Calculations on GaAl3As3Bi (R3m, No. 160) with GFN1-xTB (tight binding) yield a Voigt–Reuss–Hill shear modulus of 12.53 GPa, a VRH Young's modulus of 34.59 GPa, a single-crystal elastic constant C11 of 70.35 GPa, a single-crystal elastic constant C12 of 44.39 GPa, a single-crystal elastic constant C13 of 39.91 GPa and a single-crystal elastic constant C33 of 53.14 GPa.
Calculations on chalcopyrite zinc tin diarsenide (I-42d, No. 122) (-1% isotropic strain within the (001) plane) with r²SCAN yield a lowest optical phonon frequency at Γ (imaginary shown as negative) of 65.00 1/cm.
With PET-OMAD-S (machine-learned potential), we obtain for SiGe9 (I-4m2, No. 119) (uniaxially strained by +1.6% along [110], zero transverse strain) (remark: without LO-TO splitting) an ω_max(Γ) of 372 1/cm.
With WC, we obtain for Sc6Mg2BO (Fm-3m, No. 225) a ΔH_f of -0.72 eV per atom.